Calculated properties

Hf2VSe3Te3 in No. 156 by PBE+D3(BJ) => D(E) averaged from about 0.2 eV below to about 0.2 eV above E_F 0.434 states/eV per atom, spin polarisation of the electronic states near the Fermi level 48.26 %, highest spin magnetic moment among all atomic sites 1.295 μB
TiCr3O6 in R3, +4.5% shear strain between [1-100] and [0001] by LDA => D(E) averaged from about 0.2 eV below to about 0.2 eV above E_F 0.413 states/eV per atom, spin polarisation of the electronic states near the Fermi level -83.79 %, highest spin magnetic moment among all atomic sites 2.945 μB
Os3Ga in No. 225 by r²SCAN => D(E) averaged from about 0.2 eV below to about 0.2 eV above E_F 0.935 states/eV per atom, average electron speed at the Fermi level 2.896 10⁵ m/s
CdCuS2 in No. 160 by PBEsol => D(E) averaged from about 0.2 eV below to about 0.2 eV above E_F 0.530 states/eV per atom
ZrMoS4 in No. 187, +1.5% uniaxial strain along [11-20], other dimensions held by r²SCAN (remark: doubtful) => D(E) averaged from about 0.2 eV below to about 0.2 eV above E_F 0.140 states/eV per atom
NiCo2Si6 in No. 164 by PBEsol => D(E) averaged from about 0.2 eV below to about 0.2 eV above E_F 0.229 states/eV per atom
MgAu in Pm-3m, on the lattice of LiAu by PBE => D(E) averaged from about 0.2 eV below to about 0.2 eV above E_F 0.244 states/eV per atom
IrPtGeSi in No. 31 by r²SCAN => D(E) averaged from about 0.2 eV below to about 0.2 eV above E_F 0.128 states/eV per atom
TiAg in Pm-3m, on the lattice of LuAg by WC => D(E) averaged from about 0.2 eV below to about 0.2 eV above E_F 1.213 states/eV per atom, average electron speed at the Fermi level 2.682 10⁵ m/s, spin polarisation of the electronic states near the Fermi level 27.81 %, shear modulus (VRH average) 9.76 GPa, E_Hill 26.03 GPa, C11 26.45 GPa
CSi3 in No. 156 by PBE => D(E) averaged from about 0.2 eV below to about 0.2 eV above E_F 0.211 states/eV per atom, average electron speed at the Fermi level 5.120 10⁵ m/s
Co2PtNiSi4 in Pm by PBE => D(E) averaged from about 0.2 eV below to about 0.2 eV above E_F 0.308 states/eV per atom
Li2AgHF2 in No. 164, -0.75% biaxial strain in the (0001) plane by PBE+D3(BJ) (remark: doubtful) => D(E) averaged from about 0.2 eV below to about 0.2 eV above E_F 0.056 states/eV per atom
TiTa2Si6 in No. 21, +1.6% uniaxial strain along [100], other dimensions held by PBEsol => D(E) averaged from about 0.2 eV below to about 0.2 eV above E_F 0.237 states/eV per atom, E_strain 4.113 meV/atom, applied uniaxial stress (σ > 0 for tension) 5.879 GPa
Hf2NiCu in No. 38 by PBE => D(E) averaged from about 0.2 eV below to about 0.2 eV above E_F 0.975 states/eV per atom, average electron speed at the Fermi level 2.193 10⁵ m/s
C15 ZrZn2 in No. 227 by PBEsol => D(E) averaged from about 0.2 eV below to about 0.2 eV above E_F 1.233 states/eV per atom, melting point 1412 K [measured: melting point 1454 K (fcc)]
tantalum mononitride in No. 194 by WC => D(E) averaged from about 0.2 eV below to about 0.2 eV above E_F 0.171 states/eV per atom, average electron speed at the Fermi level 4.315 10⁵ m/s